Simulation summary

Tersoff (force field) predicts that SiGe [#8] has a Debye temperature from elastic wave velocities of 449.0 K.
PBE predicts that Mg4SSeTe2 [P3m1] has a Debye temperature from elastic wave velocities of 222.8 K.
PBE predicts that MgCd2SSe2 [#164] has a Debye temperature from elastic wave velocities of 290.2 K.
SevenNet-l3i5 (machine-learned potential) predicts that NbSe2F [#19] has a Debye temperature from elastic wave velocities of 133.4 K.
GFN1-xTB (tight binding) predicts that SnGe4Si [#5] has a Debye temperature from elastic wave velocities of 286.4 K.
r2SCAN predicts that Co [#225] has a Debye temperature from elastic wave velocities of 509.9 K. In the lab, it shows a Debye temperature of 410 K (cubic).
r2SCAN predicts that Hf2N2S [#164] has a Debye temperature from elastic wave velocities of 416.3 K.
PBEsol gives LiLaCdSb2 [Pmmm] a Debye temperature from elastic wave velocities of 228.3 K.
PET-OMAD-S (machine-learned potential) predicts that Ga3As2Sb [#44] has a Debye temperature from elastic wave velocities of 293.2 K.
PBE gives the zirconium tungsten carbide ZrWC2 [#187] a Debye temperature from elastic wave velocities of 546.7 K.
r2SCAN predicts that In3BP2As2 [R3m] has a Debye temperature from elastic wave velocities of 288.9 K.
PBEsol gives TiVCN [#123] a Debye temperature from elastic wave velocities of 970.9 K.